{"compound": "a-In-Ga-O (cation ratio In:Ga = 1:1)", "system": "O atom (bonded to 1 In and 2 Ga; 3.21 Å from the defect) at interstitial H (charge -1; as a hydroxyl; nearest metals Ga at 2.4 Å, In at 2.5 Å, In at 2.6 Å, Ga at 2.6 Å and Ga at 2.8 Å)", "method": "LAK on r2SCAN geometries", "remark": "such values missed their lab check; a learned potential made the glass; it may ionize in a larger cell; metals trap two of the electrons, and in HSE06 such forms are almost never as stable as charge +1; includes a lasting rearrangement of the glass", "¹⁷O NMR quadrupolar coupling parameter C_Q [MHz]": 4.97}
{"compound": "Ge(111):H (1 H per top Ge)", "system": "etch step (*Ge)2GeBr2 + HBr(g) → (*Ge)GeBr3 + *GeH (HBr breaking the Ge-Ge back bond; once the site has reacted with 1 HBr), 1.25 nm² surface cell", "method": "transition-state theory on HSE06-D3(BJ)//r2SCAN+rVV10", "remark": "r2SCAN+rVV10 missed its lab check on barriers", "log10(r/s⁻¹) for barrier crossing per vacant site from the gas at 1 Torr and 25 °C": -21.7, "log10(r/s⁻¹) for barrier crossing per vacant site from the gas at 1 Torr and 250 °C": -10.9, "log10(r/s⁻¹) for barrier crossing per vacant site from the gas at 1 Torr and 600 °C": -5.1, "decadic logarithm of the barrier-crossing rate constant in s⁻¹ from the adsorbed state at 25 °C": -17.1, "decadic logarithm of the barrier-crossing rate constant in s⁻¹ from the adsorbed state at 250 °C": -4.3, "decadic logarithm of the barrier-crossing rate constant in s⁻¹ from the adsorbed state at 600 °C": 2.6}
{"compound": "amorphous In-Ga-Zn oxide (In:Ga:Zn = 5:1:6)", "system": "Zn atom (bonded to 4 O; 2.90 Å from the defect) (the lower in coupling of 2 such) at interstitial H (charge -1; as H on metal; nearest metals Zn at 1.7 Å, Zn at 1.8 Å, Zn at 2.9 Å, Zn at 2.9 Å and In at 3.1 Å)", "method": "LAK on r2SCAN geometries", "remark": "such values missed their lab check; a learned potential made the glass; usually not the lowest form at this charge", "nuclear quadrupole coupling constant C_Q of ⁶⁷Zn [MHz]": -12.4}
{"compound": "a-Ga-Zn-O (cation ratio Ga:Zn = 5:1)", "system": "O atom (bonded to 2 Ga and 1 Zn; 3.88 Å from the defect) at an O vacancy with one H 3.9 Å away (charge -1; as H on metal; the missing O was bonded to 2 Ga and 2 Zn; the metals nearest to the vacant site are Ga at 1.4 Å, Ga at 1.7 Å, Ga at 2.1 Å, Ga at 3.0 Å and Ga at 3.6 Å)", "method": "r²SCAN", "remark": "such values missed their lab check; a learned potential made the glass; metals trap two of the electrons; the sign means little, as η is near 1", "¹⁷O NMR quadrupolar coupling parameter C_Q [MHz]": -4.08, "electric field gradient asymmetry parameter": 0.97}
{"compound": "α-alumina", "system": "Cr_{Al}, charge -2, spin 5/2, about C3 symmetry, nucleus: Al with 6 O at 1.83 to 1.99 Å, 3.24 Å from the atom with the most spin, mean of 3 alike", "method": "HSE06", "remark": "the isotropic part lacks core polarization", "smallest-magnitude principal value of the ²⁷Al hyperfine tensor [MHz]": 1.49, "intermediate-magnitude principal value of the ²⁷Al hyperfine tensor [MHz]": 1.65, "largest-magnitude principal component of A(²⁷Al) [MHz]": 3.34}
{"compound": "amorphous mixed oxide of indium, gallium and zinc in the atomic proportions 3:2:1", "system": "In atom (bonded to 6 O; 3.70 Å from the defect) at an O vacancy holding two H (charge 0; as two H on metals; the missing O was bonded to 1 In, 1 Ga and 1 Zn; nearest metals Ga at 1.8 Å, Zn at 1.9 Å, In at 2.2 Å, Ga at 3.2 Å and Ga at 3.5 Å)", "method": "r²SCAN", "remark": "such values missed their lab check, which had only other elements; a learned potential made the glass; the sign means little, as η is near 1", "C_Q (e²qQ/h) of ¹¹⁵In [MHz]": 235, "electric field gradient asymmetry parameter": 0.93}
{"compound": "amorphous mixed oxide of indium, gallium and zinc in the atomic proportions 3:1:2", "system": "In atom (with a share of the trapped electrons; neighbours O at 2.03, 2.13, 2.13, 2.30 and 2.40 Å; nearest metal In at 2.90 Å; 2.17 Å from the defect) at an O vacancy (charge 0; the missing O was bonded to 4 In; nearest metals In at 2.0 Å, In at 2.1 Å, In at 2.2 Å, In at 2.6 Å and Ga at 3.5 Å)", "method": "r²SCAN", "remark": "not checked against measurements; a learned potential made the glass; includes a lasting rearrangement of the glass; with the core hole its sign may differ", "In 1s binding energy shift in the initial-state approximation, relative to the In mean in the pristine film [eV]": 0.07, "change in the atom's initial-state In 1s binding energy on introducing the defect [eV]": 0.09}
{"compound": "zinc-blende gallium arsenide", "space_group": "#216", "system": "Si_{As}-Si_{As} complex, charge state 0", "method": "r²SCAN", "remark": "such values missed their lab check, which had only other elements; the ground state's spin is unsure; one k-point can split like atoms by about 0.3 eV", "initial-state Ga 2p BE shift vs. pristine bulk (one atom, 1.5 Å from defect center) [eV]": -0.61, "Ga 2p binding-energy shift from the defect-free crystal in the initial-state approximation (average of 4 atoms 3.1 Å from the defect center) [eV]": -0.50, "Ga 2p binding-energy shift from the defect-free crystal in the initial-state approximation (average of 2 atoms 4.2 Å from the defect center) [eV]": -0.29}
{"compound": "molybdenum disilicide (MoSi₂)", "space_group": "#139", "system": "vacancy-mediated gallium diffusion, occupying the Si lattice site, associated with a missing Si atom", "method": "PBEsol on r2SCAN geometries", "remark": "not checked against measurements; activation energies built on it missed their lab check", "in-plane migration barrier, (001) plane [eV]": 0.62, "upper bound on the barrier to 3D long-range migration, E_m [eV]": 1.35, "maximum saddle-point energy of the dopant-moving jumps, with the lowest dopant–vacancy pair as zero [eV]": 0.36}
{"compound": "HZO (HfZrO₄)", "space_group": "#7", "system": "W_{Hf}-Mg_{Hf} complex, polar orthorhombic phase, Hf and Zr in alternate (001) planes, charge -2, spin 1, about C1 symmetry, nucleus: Mg with 6 O at 2.07 to 2.30 Å, part of the defect, 3.57 Å from the atom with the most spin", "method": "DD-PBE0 on HSE06 geometries", "remark": "the isotropic part lacks core polarization", "²⁵Mg isotropic hyperfine coupling constant [MHz]": -0.85, "axial component b of the ²⁵Mg hyperfine tensor (A_∥ = A_iso + 2b) [MHz]": -0.13}
{"compound": "fluorinated hexagonal (wurtzite) ZnO(101̄0) with a surface F density of 11.9 nm⁻²", "system": "surface O atom (bonded to 4 Zn; 1.6 Å below the adsorbate-free surface's top heavy atom) beside reacted HCl (split into Cl (on Zn) and H (on O)), coverage 0.75 × 10¹⁴ cm⁻²", "method": "HSE06 ΔSCF on r2SCAN+rVV10 geometries", "remark": "its lab check passed, but had no case like this; the surface is metastable, as it has a lower form; other products may be lower", "O 1s core-level binding energy (CLBE, from the surface's pre-adsorption vacuum level, aligned to one measured peak) [eV]": 537.47, "O 1s BE shift from the substrate signal [eV]": 0.23}
{"compound": "Ru(tmm)(CO)3 adsorbed on Al-terminated RuAl(100) precovered with 14.9 Al per nm²", "system": "1.61 nm² cell, tmm: trimethylenemethane", "method": "RPBE//rev-vdW-DF2", "remark": "the same calculation in rev-vdW-DF2 missed its lab check on clean surfaces; the surface itself rearranges; an adsorbed state may be short-lived; the layer is metastable; it binds differently on the clean surface", "shift in adsorption energy vs. the clean surface (positive if weaker) [eV]": 0.69}
{"compound": "gallium nitride (GaN)", "space_group": "#186", "system": "Y substituting for Ga at an a-type threading edge dislocation (TED), Burgers vector 1/3⟨11-20⟩, line along [0001], glide plane (1-100), core structure: 8 ring, one defect per 10.4 Å of line", "method": "r²SCAN", "nearest-neighbor distance of Y at the dislocation core, charge state 0 [Å]": 2.23, "Loewdin partial charge of the yttrium atom at the dislocation core, for overall defect charge 0 [e]": 1.22, "distance of the lowest-energy site from the dislocation core centre, charge state 0 [Å]": 2.2, "percentage excess in Voronoi volume, in the pristine core, at its preferred site in charge state 0 [%]": 10.7}
{"compound": "gaseous Ge(OEt)3", "system": "name: triethoxogermanium", "method": "binary-encounter-Bethe (BEB) theory on G0W0 levels//ωB97X-D3(BJ)", "remark": "not checked against measurements", "electron-impact ionisation rate coefficient for Maxwellian electrons at kT = 2 eV [m³/s]": 5.2e-16, "electron-impact ionisation rate coefficient for Maxwellian electrons at kT = 3 eV [m³/s]": 4.5e-15, "electron-impact ionisation rate coefficient for Maxwellian electrons at kT = 5 eV [m³/s]": 3.1e-14, "electron-impact ionisation rate coefficient for Maxwellian electrons at kT = 10 eV [m³/s]": 1.7e-13}
{"compound": "diffusion of the interstitial B in bulk fluorite CoSi2", "method": "PBEsol", "remark": "not checked against measurements; the defect's lowest form includes an antisite, and might come apart; a path might leave an antisite behind; some host atoms leave their sites in the lowest form", "migration energy [eV]": 2.40}
{"compound": "magnesium oxide (MgO)", "space_group": "#225", "system": "Sc_{Mg}-F_{O} complex, global-minimum configuration found for each charge state", "method": "DD-r2SCAN", "remark": "the spin is unsure; not checked against measurements", "(1+/0) thermodynamic transition level above the valence band edge [eV]": 7.74, "rate of change with pressure of E_T − E_V for the (+1/0) level [meV/GPa]": 30, "d[E_C − ε(+1/0)]/dP [meV/GPa]": 35}
{"compound": "S replacing O near the interface of amorphous HfO₂ on a single WS₂ layer", "system": "3-coordinated site (all Hf) in amorphous HfO₂, 1.3 Å away from interface 1", "method": "r2SCAN+rVV10", "remark": "one site in one model; shallow levels aren't counted; includes a wider rearrangement of the stack", "stable charge state with the Fermi level at the VBM of monolayer WS₂ [e]": 2, "net charge of the most stable defect state when the Fermi level is aligned with the CBM of the WS₂ monolayer [e]": 0.00}
{"compound": "pristine AlN(101̄0)", "system": "surface Al atom (bonded to 3 N, and to O of the adsorbate; level with the adsorbate-free surface's top heavy atom; Al-N 1.87 to 1.90 Å, Al-adsorbate O 1.88 Å; one of 3 alike) beside intact adsorbed Mo(CO)6, coverage 1.08 × 10¹⁴ cm⁻²", "method": "HSE06 ΔSCF on r2SCAN+rVV10 geometries", "remark": "its lab check passed, but had no case like this; its calibration, in a metal, may not carry over; a bond of the surface opens", "Al 2p3/2 core-level binding energy (CLBE, from the surface's pre-adsorption vacuum level, aligned to one measured peak) [eV]": 78.78}
{"compound": "α-cristobalite SiO₂(101) surface with 4.9 single silanol groups per nm²", "system": "band of the skeletal bend at N bonded to two C and Hf (mixed with the Hf-N stretch of N bonded to two C and Hf; rock of CH3 bonded to N; one mode per cell) at the reacting site after the step O-H* + HfCp(NMe2)3 → O-Hf(NMe2)3* + CpH, cell area 1.6 nm²", "method": "r2SCAN+rVV10", "remark": "such values missed their lab check in r2SCAN+rVV10; the product may have lower forms", "band position (harmonic approximation) [cm⁻¹]": 520, "harmonic frequency with H replaced by D [cm⁻¹]": 449}
{"compound": "otherwise H-covered 3C-SiC(001)-2×1", "system": "reaction H(g) + Cl* → HCl(g) (abstraction by a radical) at a surface Si atom, a neighbouring Si bears H, 1.52 nm² cell", "method": "ωB97M-V//r2SCAN+rVV10", "remark": "not checked against measurements", "adsorption energy before reaction (negative if bound) [eV]": 0.02, "ΔE_rxn from the separated reactants to the separated products [eV]": 0.07, "reaction energy ΔE, separated reactants → adsorbed products (before desorption) [eV]": -0.05, "desorption energy of the gaseous product [eV]": 0.12}
{"compound": "MoOCl₃* → MoCl₃* + O* on Mo(110) precovered with 10.7 NH/nm²", "system": "surface cell area 1.12 nm²", "method": "rev-vdW-DF2", "remark": "this method missed its lab check on clean surfaces' barriers; the layer rearranges into a higher form than its reference, and a lower one may exist; it may split as it lands; further bonds break past the saddle", "activation energy from the adsorbed reactant [eV]": 1.20}
{"compound": "rutile tin dioxide", "space_group": "#136", "system": "Nb_{Sn}-Al_{Sn} complex, charge +1, spin 1/2, about Cs symmetry, nucleus: Al with 6 O at 1.90 to 2.17 Å, part of the defect, 2.03 Å from the atom with the most spin", "method": "PBEsol on HSE06 geometries", "remark": "the isotropic part lacks core polarization", "isotropic component of the aluminum-27 hyperfine interaction [MHz]": -14.6, "b(²⁷Al) = (A_∥ − A_iso)/2 [MHz]": 0.44}
{"compound": "clean AlAs(001)-c(4×4)β surface", "system": "reaction PH3(g) → PH2* + H* (dissociative adsorption) at the two atoms of one dimer (bare As and bare As), block-centre dimer, cell 1.28 nm²", "method": "r2SCAN+rVV10", "TS bond length of the new P-As bond [Å]": 2.55, "TS bond length of the new H-As bond [Å]": 1.66, "saddle-point distance R(P···H) of the bond broken in the reaction [Å]": 1.90, "saddle-point imaginary-mode frequency (lower bound) [cm⁻¹]": 742}
{"compound": "product complex (PC) for the ligand exchange WH₂F₄(g) + AlH₃(g) → WH₃F₃(g) + AlH₂F(g)", "system": "multiplicity: singlet", "method": "ωB97M-V//ωB97X-D3(BJ)", "remark": "not checked against measurements", "ΔH_298 with respect to the isolated reactants [kJ/mol]": -277.7}
{"compound": "a-Ga-Zn-O (cation ratio Ga:Zn = 2:1)", "system": "10 O atoms (those within 4 Å of the defect) at interstitial H (charge -1; as H on metal; nearest metals Ga at 1.5 Å, Ga at 2.5 Å, Ga at 2.8 Å, Ga at 3.0 Å and Ga at 3.1 Å)", "method": "r²SCAN", "remark": "not checked against measurements; a learned potential made the glass; usually not the lowest form at this charge; without the cell's charged background, about 0.2 eV higher per unit of positive charge", "mean O 1s binding energy shift in the initial-state approximation, relative to the same atoms without the defect [eV]": 0.03}
{"compound": "La,Ti-codoped polar orthorhombic (Pca2_1) Hf₀.₅Zr₀.₅O₂ with La on 12.5% and Ti on 6.25% of the cation sites and compensating vacancies on 3.12% of the O sites", "system": "zero external stress, one Hf₁₃Zr₁₃La₄Ti₂O₆₂ SQS supercell, one domain, index 1 for the long axis and 3 for the polar axis, pointing along P relative to fluorite", "method": "HSE06", "remark": "not checked against measurements; functionals disagree widely", "piezoelectric strain constant d33 [pm/V]": -0.6, "d33,f with in-plane substrate clamping, along c [pm/V]": -1.41}
{"compound": "amorphous mixed oxide of indium, gallium and zinc in the atomic proportions 1:2:1", "system": "O atom (bonded to 1 In and 2 Ga at 1.85 to 2.20 Å), defect-free, melt-quenched sample 8", "method": "r2SCAN with semicore states", "remark": "such values missed their lab check; a learned potential made the glass", "¹⁷O NMR quadrupolar coupling parameter C_Q [MHz]": 6.03}
{"compound": "β-phase Si₃N₄(0001) with mixed surface termination, 6.0 NH₂ plus 6.0 NH per nm²", "system": "etch step (*N)2(*NH)Si(NH2) + HF(g) + NH3(g) → (*N)(*NH)SiF(NH2) + *NH + NH3(g) (HF breaking the Si-N back bond (to *N), with NH3 as the proton's relay), 1.50 nm² surface cell", "method": "ωB97M-V//r2SCAN+rVV10", "remark": "not checked against measurements", "ΔE_rxn (separated reactants → separated products) [eV]": 0.64, "overall reaction energy at the most favorable site found, separated reactants to separated products [eV]": -0.28, "reaction energy before product desorption, relative to the separated reactants [eV]": 0.33}
{"compound": "niobium diboride (NbB₂)", "space_group": "#191", "system": "vacancy-mediated tin diffusion, occupying the Nb lattice site, associated with a missing Nb atom", "method": "r²SCAN", "remark": "this method missed its lab check; the ideal crystal is unstable in this method", "diffusion activation energy at constant vacancy concentration [eV]": 4.39}
{"compound": "near-interface V_O in a Hf₀.₅Zr₀.₅O₂/SiO₂/Si(001) heterostructure", "system": "0.1 Å into the amorphous Hf0.5Zr0.5O2 from interface 2, the first interface of SiO2 with Hf0.5Zr0.5O2, at a site bonded to 1 Si + 2 Zr", "method": "HSE06", "remark": "one site in one model; the defect moves or rebonds away from this site; includes a wider rearrangement of the stack; a lower state of another sort isn't counted; not converged with the cell's size; a lower structure may be missing; this method missed its lab check", "+2/0 trap level above the silicon valence band edge [eV]": 0.78, "trap level depth E_c − E_t for the +2/0 transition, relative to E_c of silicon [eV]": 0.35, "E_t − E_v (+2/0), a-SiO₂ [eV]": 4.25, "E_C − E_t (+2/0, a-SiO₂) [eV]": 3.22, "E_t − E_v (+2/0), a-Hf₀.₅Zr₀.₅O₂ [eV]": 3.89, "E_C − E_t (+2/0, a-Hf₀.₅Zr₀.₅O₂) [eV]": 1.42}
{"compound": "antipolar orthorhombic (Pbca) HfO2 with Al on 12.5% of the cation sites and compensating vacancies on 3.12% of the O sites", "system": "clamped to the polar phase's (001) plane at -2% biaxial strain, in its own lowest orientation, one quasi-random Hf28Al4O62 cell", "method": "r²SCAN", "remark": "not checked against measurements; a more distorted form of the stress-free polar phase is lower", "energy relative to the polar orthorhombic Pca2_1 film [meV per formula unit]": -15.4}
{"compound": "amorphous mixed oxide of indium, gallium and zinc in the atomic proportions 1:4:1", "system": "O atom (bonded to 2 Ga and 1 Zn; 2.92 Å from the defect) at an O vacancy (charge +2; the missing O was bonded to 3 Ga; nearest metals Ga at 2.4 Å, Ga at 2.8 Å, Ga at 2.9 Å, Ga at 3.2 Å and Ga at 3.3 Å)", "method": "r²SCAN", "remark": "not checked against measurements; a learned potential made the glass; includes a lasting rearrangement of the glass; without the cell's charged background, about 0.2 eV higher per unit of positive charge; with the core hole its sign may differ", "O 1s binding energy shift in the initial-state approximation, relative to the O mean in the pristine film [eV]": -0.21, "change in the atom's initial-state O 1s binding energy on introducing the defect [eV]": 0.11}